Simulation summary

Task: estimate the r2SCAN result for YNiBi2 (space group P4/nmm).
Answer: N_4d(E_F) of Y in states/(eV·Y atom) 0.52, N_3d(E_F) of Ni in states/(eV·Ni atom) 0.71, N_6s(E_F) of Bi in states/(eV·Bi atom) 0.024 and N_6p(E_F) of Bi in states/(eV·Bi atom) 0.40

Q: What does r2SCAN give for CsZnF3 (space group P63/mmc)?
A: The modulus of the zinc nuclear quadrupole coupling e²Qq/h is 6.08 MHz, the maximum zinc nuclear quadrupole resonance (NQR) frequency is 1.82 MHz, the principal component of the electric field gradient at the fluorine site is -5.44 ×10²¹ V/m² and the EFG asymmetry (F) is 0.01.

Q: What does r²SCAN+U give for FeGaF5 (space group Immm)?
A: The average electron effective mass is 0.51 mₑ.

Task: estimate the HSE06 result for Li6NI2F (space group Pmmn, orthorhombic).
Answer: calculated smallest valence-to-conduction band separation at the same k-point 3.30 eV, calculated band gap with SOC 3.16 eV and calculated direct band gap with SOC 3.25 eV

Q: What does r²SCAN+rVV10 give for wurtzite HgS (space group P63mc)?
A: The C11 is 80.1 GPa, the C12 is 55.5 GPa, the C13 is 47.7 GPa, the C33 is 91.5 GPa and the C44 is 11.1 GPa.

Task: estimate the r2SCAN result for Ni6Cu5Si (space group Cmmm, orthorhombic).
Answer: spectral extent of optical hyperbolicity 0.00 eV and average imaginary part of the interband relative permittivity (800–2500 nm) 46

Q: What does r2SCAN give for Tl2IrBr2Cl4 (space group C2/m, monoclinic)?
A: The average spin moment m_s per Ir site including the moments it induces is 0.99 μ_B.

Q: What does r2SCAN give for SrSc4S6 (space group Cmcm, orthorhombic)?
A: The Sc 3d electron count per atom (filled states) is 1.8, the S 3p electron count per atom (filled states) is 4.9 and the normalized first moment of the occupied S 3p projected density of states about E_F is -4.55 eV.

Q: What does r2SCAN give for Zr5MoZn4 (space group P4/mmm, tetragonal)?
A: The optical dielectric constant (real part, 633 nm) is 5.3 and the imaginary permittivity ε″ at 633 nm is 21.

Task: estimate the r2SCAN result for Ti3Si (space group I4/mmm, tetragonal).
Answer: shear modulus G 74.9 GPa, E 190 GPa, Poisson coefficient 0.27, calculated density 4.56 g/cm^3, bulk modulus 138 GPa and universal anisotropic index 2.0

Task: estimate the r2SCAN result for Y2Zn2Te (space group R-3m, rhombohedral).
Answer: ε″ (interband, 3 eV) 9.5 and ε″ (interband, 5 eV) 6.3

Q: What does r2SCAN give for Ce3AlTiS7 (space group P63)?
A: The first-neighbor distance r(Al–S) is 2.24 Å, the first-neighbor distance r(Ti–S) is 2.52 Å and the first-neighbor distance r(Ce–S) is 2.88 Å.

Task: estimate the r2SCAN result for YPt2Cu2 (space group I4/mmm, tetragonal).
Answer: principal component of the electric field gradient at the yttrium site 8.77 ×10²¹ V/m², EFG asymmetry (Y) 0.00, principal component of the electric field gradient at the copper site -0.20 ×10²¹ V/m², EFG asymmetry (Cu) 0.00, modulus of the copper nuclear quadrupole coupling e²Qq/h 1.06 MHz and maximum copper nuclear quadrupole resonance (NQR) frequency 0.532 MHz

Task: estimate the r2SCAN result for BaCuGa3 (space group Cmcm).
Answer: ε″ (interband, 3 eV) 13 and ε″ (interband, 5 eV) 6.1

Task: estimate the r2SCAN result for RbTlBeF4 (space group P21/m).
Answer: volume per atom 18.0 Å³/atom

Task: estimate the r²SCAN+rVV10 result for CoRhSe4 (space group P2/m, monoclinic).
Answer: CIELAB lightness L* 75, CIE 1976 a* coordinate -1, CIE b* -1 and chroma C* 2

Task: estimate the r²SCAN+rVV10 result for In3SnBr5 (space group P2_12_12_1, orthorhombic).
Answer: C44 6.0 GPa, C55 10.3 GPa and C66 10.2 GPa

Task: estimate the r²SCAN+rVV10 result for ZnGaSb2 (space group I-42d, tetragonal).
Answer: N_3d(E_F) of Zn in states/(eV·Zn atom) 0.036, N_4s(E_F) of Ga in states/(eV·Ga atom) 0.015, N_4p(E_F) of Ga in states/(eV·Ga atom) 0.18, N_5s(E_F) of Sb in states/(eV·Sb atom) 0.015 and N_5p(E_F) of Sb in states/(eV·Sb atom) 0.87

Q: What does r2SCAN give for VPd2Pt3 (space group P2_1/m, monoclinic)?
A: The C11 is 354 GPa, the C12 is 193 GPa, the C13 is 135 GPa, the C22 is 308 GPa, the C23 is 184 GPa and the C33 is 363 GPa.

Task: estimate the HSE06 result for NbVF6 (space group P-1, triclinic).
Answer: calculated E_g 1.75 eV

Q: What does r²SCAN+rVV10 give for LaTe2 (space group P4/nmm, tetragonal)?
A: The optical dielectric constant (real part, 633 nm) is 6.3 and the imaginary permittivity ε″ at 633 nm is 3.8.

Q: What does r2SCAN give for CsC2AsH6Se2 (space group C2/c)?
A: The hole effective mass along a direction 4° from [10−1] is 1.0 mₑ, the effective mass of holes in the b direction is 6.3 mₑ and the hole effective mass along a direction 5° from [101] is 6.8 mₑ.

Q: What does r2SCAN give for Ce3CoAlS7 (space group P63)?
A: The first-neighbor distance r(Al–S) is 2.22 Å, the first-neighbor distance r(Co–S) is 2.47 Å and the first-neighbor distance r(Ce–S) is 2.82 Å.

Task: estimate the r2SCAN result for La4CuSn8 (space group Pmm2).
Answer: first-neighbor distance r(Cu–Sn) 2.55 Å, nearest-neighbour spacing d(Sn–Sn) 2.88 Å and first-neighbor distance r(La–Sn) 3.30 Å

Task: estimate the r2SCAN result for Y3WO6(BO3) (space group P6_3, hexagonal).
Answer: volume per atom 11.8 Å³/atom

Task: estimate the r2SCAN result for YAg3Ti4O12 (space group Im-3).
Answer: reflectance at a wavelength of 450 nm 23 %, reflectance at a wavelength of 550 nm 27 %, reflectance at a wavelength of 633 nm 29 % and reflectance at a wavelength of 650 nm 29 %

Q: What does r²SCAN+rVV10 give for Rb3AuHCl (space group P2_1/m, monoclinic)?
A: The principal component of the electric field gradient at the hydrogen site is 0.03 ×10²¹ V/m², the EFG asymmetry (H) is 0.67, the modulus of the hydrogen nuclear quadrupole coupling e²Qq/h is 0.0021 MHz, the maximum hydrogen nuclear quadrupole resonance (NQR) frequency is 0.0019 MHz, the principal component of the electric field gradient at the chlorine site is 0.36 ×10²¹ V/m² and the EFG asymmetry (Cl) is 0.05.

Q: What does r2SCAN give for Pd15Zn4Bi (space group P4/mmm, tetragonal)?
A: The ε″ (interband, 0.5 eV) is 130, the ε″ (interband, 0.75 eV) is 73, the ε″ (interband, 1 eV) is 38, the ε″ (interband, 1.25 eV) is 28, the ε″ (interband, 1.5 eV) is 24 and the ε″ (interband, 2 eV) is 23.

Task: estimate the r2SCAN result for V3PdN (space group Cmcm, orthorhombic).
Answer: formation enthalpy -0.66 eV atom⁻¹

Q: What does r²SCAN+U give for Cs2ZnFe3F12 (space group C2/m)?
A: The principal component of the electric field gradient at the cesium site is -1.00 ×10²¹ V/m², the EFG asymmetry (Cs) is 0.98, the modulus of the cesium nuclear quadrupole coupling e²Qq/h is 0.083 MHz, the maximum cesium nuclear quadrupole resonance (NQR) frequency is 0.016 MHz, the principal component of the electric field gradient at the zinc site is -2.58 ×10²¹ V/m² and the EFG asymmetry (Zn) is 0.39.

Q: What does r2SCAN give for ZnGa2Al (space group P4/mmm, tetragonal)?
A: The N_3d(E_F) of Zn in states/(eV·Zn atom) is 0.012, the N_4s(E_F) of Ga in states/(eV·Ga atom) is 0.12, the N_4p(E_F) of Ga in states/(eV·Ga atom) is 0.25 and the N_3p(E_F) of Al in states/(eV·Al atom) is 0.23.

Q: What does r2SCAN give for La2AgAl3 (space group Cm, monoclinic)?
A: The reflectance at a wavelength of 450 nm is 58 %, the reflectance at a wavelength of 550 nm is 57 %, the reflectance at a wavelength of 633 nm is 55 % and the reflectance at a wavelength of 650 nm is 55 %.